{"formula": "amorphous Si3N4 surface with 4.3 NH2 nm⁻² and 4.3 NH nm⁻²", "case": "reaction C11H19O2* + H* → Hthd at a full inhibitor layer of 2,2,6,6-tetramethyl-3,5-heptanedione (enol) (bound by Hthd + NH2* → C11H19O2* + NH3; 1.7 per nm²), surface cell area 1.16 nm²", "xc": "r2SCAN+rVV10", "remark": "its edge-sharing tetrahedra may be unusually reactive; one patch of a glass that a learned potential made; the slab has a lower form", "length of the N-Si bond created by the reaction, measured in the product [Å]": 1.81}
{"formula": "(101) surface of α-cristobalite SiO2 with 4.9 F/nm²", "case": "ligand transfer F* + Si(CH3)3(NMe2) → NMe2* + SiF(CH3)3, which hands NMe2 to a top Si atom (originally bonded to 3 O and 1 F), 1.63 nm² supercell", "xc": "r2SCAN+rVV10", "equilibrium length of the newly formed N-Si bond in the optimized product structure [Å]": 1.68}